Simulation summary

## H interstitial in amorphous Ga-Zn-O (Ga:Zn = 2:1), average of all samples
DD-PBE0 + transition-state theory with r2SCAN prefactors results
remark: a learned potential made the glass; the activation energy is too high, to judge by measurements
log10 diffusion coefficient (cm²/s) of the defect with charge +1 at T = 100 °C: -18.3
log10 diffusion coefficient (cm²/s) of the defect with charge +1 at T = 200 °C: -14.8
log10 diffusion coefficient (cm²/s) of the defect with charge +1 at T = 300 °C: -12.4
log10 diffusion coefficient (cm²/s) of the defect with charge +1 at T = 400 °C: -10.8

## TaI3 adsorbed on Si-terminated TaSi2(10-12)
rev-vdW-DF2 results
remark: the surface itself rearranges
change in zero-point energy upon adsorption: 0.02 eV
net adsorbate charge (Bader partitioning of the electron density): -0.13 e
work function change upon adsorption at one adsorbate per 1.53 nm²: 0.03 eV
highest harmonic vibrational frequency of the adsorbate: 175 1/cm